TiRuRhAl [Imm2]
functional: r2SCAN
a-axis lattice constant: 4.276 Å
unit-cell parameter b: 4.277 Å
c-axis lattice parameter: 6.047 Å
mass per unit volume: 8.373 g/cm3
average nearest-neighbor distance: 2.618 Å
average distance between Rh and its 8 nearest neighbours: 2.619 Å